{"formula": "H substituting for one Ni atom at a depth of 1.4 Å in Al-terminated NiAl(100)", "case": "H displaced to one side of the vacant site, energy includes forming the vacancy", "xc": "rev-vdW-DF2", "remark": "this method missed its lab check on pure metals; metastable, as the impurity lies lower away from the site; reference state: run without spin, though it may be magnetic", "energy of the impurity at this site relative to the same kind of site 4.3 Å deep (negative means more stable here) [eV]": -0.27}